First-principles data

| Crystal | Space group | Method | Result |
|---|---|---|---|
| Mg3Fe3(AsO4)4 | No. 14 | r²SCAN+U | electron density of states mass 0.44 m_e; effective density of conduction states at 300 K 7.4e+18 per cm³; distance to the next conduction band of its spin 0.30 eV; hole density of states mass 25 m_e; effective density of valence states at 300 K 3.2e+21 per cm³; distance to the next valence band of its spin 0.00 eV |
| Na3Ce3ThS8 | No. 166 | r²SCAN+rVV10 | electron density of states mass 11 m_e; effective density of conduction states at 300 K 8.6e+20 per cm³; distance to the next conduction band of its spin 0.00 eV; distance to the conduction bottom of the other spin 0.04 eV; hole density of states mass 19 m_e; effective density of valence states at 300 K 2e+21 per cm³ |